{"compound": "ZrZnAl2", "space_group": "P4/mmm", "system": "at 1.5 GPa", "method": "GGA-PBEsol", "lowest optical phonon at the zone centre (negative if imaginary) [cm⁻¹]": 140.9}
{"compound": "Li2InI3", "space_group": "P-4m2", "system": "at 4 GPa", "method": "BEEF-vdW", "theoretical band gap [eV]": 2.23}
{"compound": "Cu3O", "space_group": "P-31m", "system": "at 3 GPa", "method": "r²SCAN", "remark": "without LO-TO splitting", "highest zone-center phonon [cm⁻¹]": 452}
{"compound": "MgCdZn4S6", "space_group": "P3m1", "method": "r²SCAN", "lowest optical phonon at the zone centre (negative if imaginary) [cm⁻¹]": 32.75, "mean lattice thermal conductivity at 300 K [W/(m K)]": 10.59, "lattice thermal conductivity across the c axis at 300 K [W/(m K)]": 12.38, "mean lattice thermal conductivity at 300 K with a single isotope of each element [W/(m K)]": 11.04}
{"compound": "Ca2Ga3", "space_group": "Immm", "method": "HSE", "theoretical band gap [eV]": 0.00}
{"compound": "ordered Mg0.25Cd0.25Hg0.25Zn0.25Se", "space_group": "Pm", "method": "GGA-PBEsol", "remark": "doubtful", "static dielectric constant": 12.5}
{"compound": "α-tantalum hemicarbide", "space_group": "P-3m1", "system": "+1.6% biaxial strain in the (11-20) plane", "method": "r²SCAN", "lowest optical phonon at the zone centre (negative if imaginary) [cm⁻¹]": 111.2}
{"compound": "TiTa2Sb", "space_group": "Ama2", "method": "HSE", "remark": "doubtful: the average over energy may be far from the value at the Fermi level itself, and can even change the other way", "density of states within about 0.2 eV of the Fermi level [states/eV per atom]": 0.772}
{"compound": "LuAlTa2O8", "space_group": "Imm2", "system": "on the lattice of ScAlTa2O8", "method": "HSE12", "theoretical smallest direct gap [eV]": 4.959}
{"compound": "TaNi2Al", "space_group": "Fm-3m", "system": "+1% biaxial strain in the (001) plane, other dimensions held", "method": "GGA-PBEsol", "density of states within about 0.2 eV of the Fermi level [states/eV per atom]": 0.595, "mean Fermi velocity [10⁵ m/s]": 3.582, "energy relative to the unstrained cell [meV/atom]": 3.476, "mean in-plane stress, positive in tension [GPa]": 4.172}
{"compound": "antiperovskite Cr3PtN", "method": "LDA", "remark": "not the ground state; doubtful", "density of states within about 0.2 eV of the Fermi level [states/eV per atom]": 1.479}
{"compound": "Mo6AlGe", "space_group": "Pm-3", "method": "LDA", "theoretical band gap [eV]": 0.00}
{"compound": "BaPbI", "space_group": "R-3m", "system": "+3% uniaxial strain along [11-20], other dimensions held", "method": "MACE-MPA-0+D3(BJ) (machine-learned potential)", "remark": "without LO-TO splitting", "highest zone-center phonon [cm⁻¹]": 110}
{"compound": "Ti2WB6", "space_group": "R-3m", "method": "PBEsol+DMFT", "largest lasting moment of a d shell in the paramagnet [μB]": 0.076, "largest instantaneous moment of a d shell [μB]": 1.555, "mass enhancement of the quasiparticles": 1.064}
{"compound": "Ti2ZrS4Se2", "space_group": "P3m1", "system": "-0.5% biaxial strain in the (0001) plane", "method": "rVV10", "remark": "without LO-TO splitting", "highest zone-center phonon [cm⁻¹]": 342}
{"compound": "ordered Na0.5Li0.5HSe", "space_group": "P1", "method": "GGA-PBEsol", "highest zone-centre vibration of the computed cell [cm⁻¹]": 2265, "energy of mixing from LiHSe and NaHSe in the Cc structure [meV/atom]": -1.947}